Computed values

Calculations on O-deficient monoclinic HfO2 (P21/c) with 1.56% of O sites vacant and uncompensated (epitaxially constrained to the polar phase's 0% biaxially strained (001) plane, in its own most stable orientation, Hf32O63 cell) with r²SCAN+rVV10 (remark: not checked against measurements) yield an energy relative to the polar Pca21 film of -33.7 meV per formula unit.

Calculations on a La–N defect pair (La_Hf–N_O) in ordered Hf0.5Zr0.5O2 (space group Pc, No. 7) (chemically ordered alloy, most stable configuration at every charge state) with DD-r²SCAN (remark: not checked against measurements) yield a transition level above valence band (+2/0) of 2.22 eV, a pressure coefficient of the transition level's height above the valence band (+2/0) of -8 meV/GPa and a pressure coefficient of the transition level's depth below the conduction band (+2/0) of 21 meV/GPa.

With r²SCAN+rVV10, we obtain for the reaction N-H* + Si3H8 → N-SiH2(SiH3)* + SiH4 (first ligand exchange) on (0001) face of β-Si3N4 bearing 6.0 NH2 and 6.0 NH per 100 Å² (calculated in a cell of 1.50 square nanometers) a change in the cell's outward dipole (after the step, with any gaseous product gone, from the surface before the step) of -0.32 e Å.

Calculations on F on O's site next to interstitial H in α-SnO (space group P4/nmm) (charge 0, atom: O with 4 Sn at 2.20 to 2.30 Å and 1 F at 2.80 Å, 2.6 Å from the defect) with HSE06 ΔSCF on r²SCAN geometries (remark: such values missed their lab check) yield a core-level O 1s binding-energy shift (relative to the perfect crystal) of 0.00 eV.

With HSE06 hybrid DFT, we obtain for P on Si's site next to Ti on Si's site in 4H-SiC (space group P63mc) (in its lowest form at each charge) (remark: not checked against measurements) a transition level above the valence band top at a hydrostatic volume change of -1.5% (+1/0) of 2.486 eV, a transition level above the valence band top at a hydrostatic volume change of +1.5% (+1/0) of 2.398 eV, a transition level above the valence band top at -2% biaxial strain in the (001) plane (+1/0) of 2.489 eV, a transition level above the valence band top at +2% biaxial strain in the (001) plane (+1/0) of 2.225 eV, a transition level above the valence band top at -1% strain under uniaxial stress along [100] in the most favourable orientation (+1/0) of 2.390 eV and a transition level above the valence band top at +1% strain under uniaxial stress along [100] in the most favourable orientation (+1/0) of 2.367 eV.

With DD-PBE0 on HSE06 geometries, we obtain for a Ge–Zn defect pair (Ge_Al–Zn_Al) in AlN (charge +1, spin 1/2, about C1 symmetry, nucleus: Al with 4 N at 1.87 to 1.90 Å, 1.9 Å from the atom with the most spin, the lower in isotropic coupling's size of 2 such) (remark: the isotropic part lacks core polarization) an isotropic ²⁷Al hyperfine coupling a of -23.3 MHz and an axial ²⁷Al hyperfine coupling b (A∥ = a + 2b) of 0.94 MHz.

With HSE06 on r²SCAN geometries, we obtain for an O atom (bonded to 2 In and 2 Ga; to 3 In and 1 Ga without the defect; 2.03 Å from the defect) at an O vacancy (charge +2; the missing O was bonded to 2 In and 1 Ga; nearest metals Ga at 2.0 Å, In at 2.2 Å, In at 2.6 Å, In at 3.0 Å and Ga at 3.4 Å) in indium gallium oxide (amorphous, 2 In per 1 Ga) (remark: such values missed their lab check; a learned potential made the glass) a quadrupole coupling C_Q of ¹⁷O of 2.88 MHz.

With r2SCAN meta-GGA, we obtain for a Mg–Si defect pair (Mg_In–Si_In) in cubic In2O3 (charge 0, C1 symmetry, local vibrational mode: the 3rd highest of 6 found about its light atoms) (remark: the structure may be metastable in r2SCAN; further local modes may be missing) a share of the mode's kinetic energy (on an O 1.69 Å from the defect's Si, the higher in share of 2 such) of 0.42, a share of the mode's kinetic energy (on the defect's Si) of 0.32, a share of the mode's kinetic energy (on an O 1.69 Å from the defect's Si, the lower in share of 2 such) of 0.12, a share of the mode's kinetic energy (on an O 1.67 Å from the defect's Si) of 0.05 and an angle of the motion from a ⟨110⟩ direction (for the defect's Si) of 19 degrees.

Calculations on a W(110) substrate under thermal ALD cycles of tungstenocene dihydride followed by N2O (doses: 10 Pa for 2 s then 100 Pa for 10 s, with 5 s purges) with a mean-field microkinetic model on RPBE//rev-vdW-DF2 (worse than guessing on published processes) (remark: this model missed its lab check; the precursor already loosens a ligand as it lands; the model has no sink for the precursor's carbon, so any that stays limits growth; saturation is unsure, as dense layers rebuild the surface; no growth of W, with solid WO3 favoured; that may be false, as this functional puts deposition too far uphill) yield a net W growth per cycle (100 °C) of 0.00 atoms/nm².

Calculations on an O atom (bonded to 3 In and 1 Zn; 3.08 Å from the defect) at an O vacancy holding two H (charge 0; as two H on metals; the missing O was bonded to 2 In, 1 Ga and 1 Zn; nearest metals In at 2.0 Å, In at 2.2 Å, Ga at 2.3 Å, Zn at 2.8 Å and Ga at 3.3 Å) in amorphous In-Ga-Zn oxide (In:Ga:Zn = 3:1:2) with r2SCAN meta-GGA (remark: not checked against measurements; a learned potential made the glass; includes a lasting rearrangement of the glass; with the core hole its sign may differ) yield an initial-state O 1s binding-energy shift (relative to its element's mean in the defect-free film) of -0.12 eV and an initial-state O 1s binding-energy shift (relative to the same atom without the defect) of 0.00 eV.

Calculations on Ge on Zr's site next to a vacancy of O in monoclinic ZrO2 (space group P21/c) (charge -1, spin 1/2, on the O site with 3 Zr at a mean 2.09 Å, about C1 symmetry, nucleus: Ge with 2 O at 1.88 to 1.93 Å, part of the defect and with the most spin) with HSE06 hybrid DFT (remark: the isotropic part lacks core polarization) yield an isotropic ⁷³Ge hyperfine coupling a of -254 MHz and an axial ⁷³Ge hyperfine coupling b (A∥ = a + 2b) of -23.3 MHz.

With HSE06 ΔSCF on r²SCAN+rVV10 geometries, we obtain for an O atom (in C3H9O4Si; bonded to O and Si; accepting an H bond from O) of the adsorbed product of the step O-SiHMe(OEt)* + O3 → O-SiMe(OEt)(OOOH)* (earlier: SiHMe(OEt)2 binds at O-H and loses OEt as EtOH) on α-cristobalite SiO2(101) with 4.9 Q³ silanols/nm² (0.61 nm⁻² coverage) (remark: not checked against measurements; the product may have lower forms; less sure, as electrons probably drifted into a level that the hole pulls down) a core-level O 1s binding-energy shift (relative to O bonded to O in gaseous O3) of -2.84 eV.

Calculations on an unsaturated bond on a Si atom bonded to three O atoms, close to the interface of SiO2 on Si0.75Ge0.25(001) strained to match Si (3.6 Å into the amorphous SiO2 from interface 2, total charge 0, reaction: Si-H + H2S → Si-SH + H2) with r²SCAN + transition-state theory with a kT/h prefactor (remark: one path at one site in one model; not checked against measurements) yield a log10 of the zero-point-corrected forward rate per second (at 125 °C) of -7.5 and a log10 of the zero-point-corrected forward rate per second (at 400 °C) of 1.1.

With r²SCAN+rVV10, we obtain for P21/c Hf0.5Zr0.5O2 co-doped with 12.5% Y on the cation sublattice and 6.25% F on the anion sublattice (unstressed, disorder represented by a single Hf14Zr14Y4O60F4 quasirandom cell) (remark: not checked against measurements) a Hill bulk modulus of 181 GPa and a Hill shear modulus of 89 GPa.

With ωB97X-D3(BJ), we obtain for the product complex for the gas-phase protonolysis reaction PtF5I + HI → PtF4I2 + HF (S = 1) a Pt-F distance (bond that the reaction breaks) of 3.37 Å, a Pt-F Mayer bond order (bond that the reaction breaks) of 0.03, a H-I distance (bond that the reaction breaks) of 2.82 Å, a H-I Mayer bond order (bond that the reaction breaks) of 0.00, a Pt-I distance (bond that the reaction forms) of 2.55 Å and a Pt-I Mayer bond order (bond that the reaction forms) of 0.68.

Calculations on Cr at the (21-31) twin boundary in hcp Ru (replacing the least crowded ruthenium atom, one solute atom for every 0.93 nm²) with r2SCAN meta-GGA (remark: this method missed its lab check) yield a segregation energy from a substitutional site in bulk Ru (negative if bound) of -0.09 eV.

Calculations on substitutional La on the Hf site in zircon-type HfSiO4 (charge 0, spin 1/2, about C1 symmetry, nucleus: Si with 4 O at 1.59 to 1.65 Å, 1.65 Å from the atom with the most spin) with HSE06 hybrid DFT (remark: the defect's images may have set the spin's place; the isotropic part lacks core polarization) yield an isotropic ²⁹Si hyperfine coupling a of 25.1 MHz and an axial ²⁹Si hyperfine coupling b (A∥ = a + 2b) of -0.93 MHz.

With r²SCAN+rVV10, we obtain for a single Ni adatom on bare TaC(100) (remark: this method missed its lab check on metal adatoms) an adsorption energy from the free atom (negative if bound) of -3.404 eV.

Calculations on Na diffusion by exchange with a vacancy in Ru2Al3 (space group I4/mmm, No. 139) (substitutional on the Al site, paired with V_Al) with RPBE on r²SCAN geometries (remark: not checked against measurements) yield a solute-vacancy binding energy (positive if they attract) of 0.30 eV.

With HSE06 hybrid DFT, we obtain for Ge on Al's site next to Si on Al's site in α-Al2O3 (space group R-3c) (charge +1, spin 1/2, about C1 symmetry) (remark: this charge is never the stable one) a net spin on all the Al atoms of 0.01 electrons, a net spin on all the Ge atoms of 0.40 electrons, a net spin on all the O atoms of 0.58 electrons and a net spin on all the Si atoms of 0.00 electrons.

Calculations on the band of the bend of SiH bonded to three Si (the lower in wavenumber of 2 such; one mode per cell) beside the reacting site before the step SiH3CH3(g) → SiH2CH3* + H* (at two bonded surface atoms (bare Si and bare Si)) on otherwise H-terminated Si(110) (cell covering 1.3 square nanometres) with rev-vdW-DF2 yield a harmonic wavenumber of 568 cm-1.

With r²SCAN on HSE06 geometries, we obtain for a Ba–H defect pair (Ba_Hf–H_i) in m-HfO2 (charge 0, spin 1/2, about C1 symmetry, nucleus: Hf with 7 O at 1.98 to 2.35 Å, 2.28 Å from the atom with the most spin) (remark: this charge is never the stable one) a net spin on the atom (in its Voronoi cell) of -0.011 electrons.

With rev-vdW-DF2, we obtain for the reaction CH3OH* → CH3* + OH* on Rh(211) precovered with 1.7 (MeCp) per nm² (1.78 nm² cell) (remark: the layer has a lower arrangement that the search missed; a lower path, on which other bonds change too, may exist) a C-O distance in the transition state (breaking bond) of 2.00 Å, a magnitude of the transition state's imaginary frequency (rigid slab) of 575 cm-1, a net Bader charge on the adsorbate in the transition state of -0.25 e and a zero-point correction to the forward barrier of -0.13 eV.

Calculations on an O atom (neighbours Ga at 1.79 Å (which has 4 O), Ga at 1.87 Å (5 O), Ga at 1.99 Å (6 O)) in Ga2O3 with an amorphous structure (quenched, defect-free, sample ID 6) with HSE06 ΔSCF on r²SCAN geometries (remark: not checked against measurements; a learned potential made the glass) yield a core-level O 1s binding-energy shift (relative to its element's mean in the defect-free film) of -0.08 eV.